{"compound": "Sc4PS4", "space_group": "I4/m, #87", "method": "r2SCAN meta-GGA", "incompressibility [GPa]": 80}
{"compound": "CaPtBi", "space_group": "Pnma", "method": "r2SCAN meta-GGA", "L* (CIELAB colour)": 74, "a*": 0.00, "color parameter b*": 2, "chroma in the CIE L*a*b* colour space": 2}
{"compound": "Ni6AlAs", "space_group": "P4/mmm, #123", "method": "r2SCAN meta-GGA", "formation energy from the elements [eV/atom]": -0.3}
{"compound": "Fe3AlGe", "space_group": "R-3m, #166", "method": "r2SCAN meta-GGA", "EFG Vzz (Fe) [×10²¹ V/m²]": -3.51, "asymmetry parameter of the electric field gradient at Fe": 0.09, "EFG Vzz (Al) [×10²¹ V/m²]": 3.61, "asymmetry parameter of the electric field gradient at Al": 0.00, "size of the Al NMR quadrupolar coupling CQ [MHz]": 12.8, "highest Al NQR frequency [MHz]": 3.84}
{"compound": "Ba3Pt2Ga2", "space_group": "Immm, #71", "method": "r2SCAN meta-GGA", "DOS at the Fermi level [per eV per atom]": 0.58}
{"compound": "PoBr", "space_group": "C2/m, #12", "method": "r2SCAN+rVV10", "occupation n_6p per Po atom": 3.6, "DOS-weighted average of E − E_VBM over occupied Po 6p states [eV]": -2.97, "occupation n_4p per Br atom": 5.4, "DOS-weighted average of E − E_VBM over occupied Br 4p states [eV]": -2.10}
{"compound": "KCr5Te8", "space_group": "C2/m, #12", "method": "r2SCAN+rVV10", "occupation n_5p per Te atom": 4.5, "normalized first moment of the occupied Te 5p projected density of states about EF [eV]": -2.98}
{"compound": "CaNi2GeN", "space_group": "Cmcm, #63", "method": "r2SCAN meta-GGA", "size of the Ni NMR quadrupolar coupling CQ [MHz]": 8.33, "highest Ni NQR frequency [MHz]": 4.42, "EFG Vzz (Ge) [×10²¹ V/m²]": 6.04, "asymmetry parameter of the electric field gradient at Ge": 0.41, "size of the Ge NMR quadrupolar coupling CQ [MHz]": 28.6, "highest Ge NQR frequency [MHz]": 4.70}
{"compound": "Y2Zn16Si", "space_group": "R3m", "method": "r2SCAN meta-GGA", "occupation n_4d per Y atom": 3.0, "normalized first moment of the occupied Y 4d projected density of states about EF [eV]": -2.47, "occupation n_3d per Zn atom": 10, "normalized first moment of the occupied Zn 3d projected density of states about EF [eV]": -8.04, "occupation n_3p per Si atom": 3.9, "normalized first moment of the occupied Si 3p projected density of states about EF [eV]": -3.88}
{"compound": "Zr4InC2", "space_group": "R-3m, #166", "method": "r2SCAN meta-GGA", "λ_dip (reflectance) [nm]": 510, "reflectivity at the dip [%]": 42}
{"compound": "C13H13N5O", "space_group": "P-1, #2", "method": "r2SCAN+rVV10", "occupation n_2p per N atom": 3.7, "DOS-weighted average of E − E_VBM over occupied N 2p states [eV]": -4.81}
{"compound": "Nb3GaSi", "space_group": "Cmmm, #65", "method": "r2SCAN meta-GGA", "avg. Bader vol. (Nb) [Å³]": 16.0, "avg. Bader vol. (Ga) [Å³]": 16.8, "avg. Bader vol. (Si) [Å³]": 16.8}
{"compound": "Ba2AgAu4Si3", "space_group": "P-4m2, #115", "method": "r2SCAN meta-GGA", "Ba 5d PDOS at EF (states/eV/Ba atom)": 0.44, "Ag 4d PDOS at EF (states/eV/Ag atom)": 0.042, "Au 5d PDOS at EF (states/eV/Au atom)": 0.12, "Si 3p PDOS at EF (states/eV/Si atom)": 0.56}
{"compound": "YCuIn3", "space_group": "I4mm", "method": "r2SCAN meta-GGA", "formation energy from the elements [eV/atom]": -0.3}
{"compound": "Ba2LaGaS5", "space_group": "Cmc21, #36", "method": "r2SCAN+rVV10 shifted to the HSE06 gap", "refractive index in the long-wavelength limit": 2.27, "optical permittivity ε_opt": 5.17, "optical constant n at 589 nm": 2.39, "static electronic birefringence": 0.060, "589 nm birefringence": 0.071, "photon energy at which the direct absorption coefficient reaches 1 μm⁻¹ [eV]": 2.64}
{"compound": "LaBi3V4O16", "space_group": "C222, #21", "method": "r2SCAN meta-GGA", "elastic stiffness C44 [GPa]": 77.3, "elastic stiffness C55 [GPa]": 36.2, "elastic stiffness C66 [GPa]": 36.2}
{"compound": "Y2Cu4InGe3", "space_group": "P-4m2, #115", "method": "r2SCAN meta-GGA", "incompressibility [GPa]": 103}
{"compound": "GdCo4B4", "space_group": "P42/nmc", "method": "r2SCAN meta-GGA", "plasma energy [eV]": 2.97, "rms band velocity at the Fermi level [×10⁵ m/s]": 3.32, "figure of merit ρ0λ [×10⁻¹⁶ Ω m²]": 20.3, "ħω_p,min [eV]": 2.62, "maximum plasma frequency [eV]": 3.13, "figure of merit ρλ along the optimal transport axis [×10⁻¹⁶ Ω m²]": 18.7}
{"compound": "MnSc2TiO6", "space_group": "P21/c", "method": "r2SCAN+U", "size of the Sc NMR quadrupolar coupling CQ [MHz]": 27.1, "highest Sc NQR frequency [MHz]": 5.26, "EFG Vzz (Ti) [×10²¹ V/m²]": -3.57, "asymmetry parameter of the electric field gradient at Ti": 0.59, "size of the Ti NMR quadrupolar coupling CQ [MHz]": 21.3, "highest Ti NQR frequency [MHz]": 4.40}
{"compound": "Cs2KAlSb2", "space_group": "Ibam, #72", "method": "r2SCAN+rVV10", "average net Bader charge per Cs atom [e]": 0.69, "average net Bader charge per K atom [e]": 0.71, "average net Bader charge per Al atom [e]": 1.55, "average net Bader charge per Sb atom [e]": -1.83}
{"compound": "RbTlCdI4", "space_group": "P21/m", "method": "r2SCAN+rVV10", "average net Bader charge per Rb atom [e]": 0.83, "average net Bader charge per Tl atom [e]": 0.64, "average net Bader charge per Cd atom [e]": 0.79, "average net Bader charge per I atom [e]": -0.57}
{"compound": "MnFeB2", "space_group": "Amm2", "method": "r2SCAN meta-GGA", "on-site magnetic moment m_Mn [μB]": 2.47, "on-site magnetic moment m_Fe [μB]": 2.06}
{"compound": "LaIn2Sb2", "space_group": "Cmcm", "method": "r2SCAN+rVV10", "DOS at the Fermi level [per eV per atom]": 0.28}
{"compound": "Hf2Co3Ru", "space_group": "R-3m, #166", "method": "r2SCAN meta-GGA", "real dielectric function ε1(633 nm)": 1.7, "imaginary dielectric function ε2(633 nm)": 31}
{"compound": "C3H5BrN2O", "space_group": "P21/c", "method": "r2SCAN+rVV10", "electron effective mass along b [m₀]": 1.3, "effective mass of electrons at an angle of 4° to the normal of the ab plane [m₀]": 2.0, "me* at 4° from a [m₀]": 3.8}
{"compound": "Ca3Pd2Ag7", "space_group": "R-3m, #166", "method": "r2SCAN meta-GGA", "ε″ (interband, 3 eV)": 6.2, "ε″ (interband, 5 eV)": 3.7}
{"compound": "rubidium stannate", "space_group": "Cmcm, #63", "method": "r2SCAN meta-GGA", "effective electron mass in the c direction [m₀]": 0.35, "electron effective mass along a [m₀]": 0.44, "electron effective mass along b [m₀]": 0.48}
{"compound": "Ca10V3O12(PO4)3F2", "space_group": "P-6, #174", "method": "r2SCAN meta-GGA", "EFG Vzz (V) [×10²¹ V/m²]": -2.35, "asymmetry parameter of the electric field gradient at V": 0.59, "size of the V NMR quadrupolar coupling CQ [MHz]": 2.96, "highest V NQR frequency [MHz]": 0.611, "EFG Vzz (P) [×10²¹ V/m²]": -0.77, "asymmetry parameter of the electric field gradient at P": 0.47}
{"compound": "ordered Hf0.5Zr0.5Co", "space_group": "Fm-3m, #225", "method": "r2SCAN meta-GGA", "d(log moment)/d(log volume)": 1.64, "B [GPa]": 141}
{"compound": "Cu2NiGeO4", "space_group": "P2/m", "method": "r2SCAN+U", "average nickel spin moment with its induced spin polarisation included [μB]": 2}
{"compound": "Mg3MnBr8", "space_group": "R-3m, #166", "method": "r2SCAN+U+rVV10 shifted to the HSE06 gap", "refractive index in the long-wavelength limit": 1.85, "optical permittivity ε_opt": 3.43, "optical constant n at 589 nm": 1.89, "static electronic birefringence": 0.030, "589 nm birefringence": 0.033, "Abbe number Vd": 37}
{"compound": "NaBaHgAs", "space_group": "F-43m", "method": "r2SCAN+rVV10", "volume per atom [Å3/atom]": 29}